Calculated properties

According to AMSET without the carriers' screening of phonons (r²SCAN's bands fitted to HSE06's, with spin-orbit coupling), BiRh3S6 in P-31c (temperature: 900, bands: hse06, carriers: holes, doping: 19) has a thermoelectric power from AMSET for 10¹⁹ holes/cm³ at 900 K of 382 uV/K, a maximum p-type power factor at 900 K from AMSET of 17.9 μW/(cm K²), a maximum p-type power factor along the best axis at 900 K from AMSET of 19.2 μW/(cm K²), an AMSET peak σS² along the most favorable axis divided by σS² along the least favorable axis at equal p-type doping and 900 K of 1.3 and a dimensionless figure of merit at 900 K, optimized over hole concentration, for an assumed phonon thermal conductivity of 1.12. According to AMSET without the carriers' screening of phonons (r²SCAN's bands fitted to HSE06's, with spin-orbit coupling), trigonal YAuTe2 in No. 156 (temperature: 900, bands: hse06, carriers: holes, doping: 19) has a thermoelectric power from AMSET for 10¹⁹ holes/cm³ at 900 K of 391 uV/K, a maximum p-type power factor at 900 K from AMSET of 19.4 μW/(cm K²), a maximum p-type power factor along the best axis at 900 K from AMSET of 20.0 μW/(cm K²), an AMSET peak σS² along the most favorable axis divided by σS² along the least favorable axis at equal p-type doping and 900 K of 1.1 and a dimensionless figure of merit at 900 K, optimized over hole concentration, for an assumed phonon thermal conductivity of 0.94.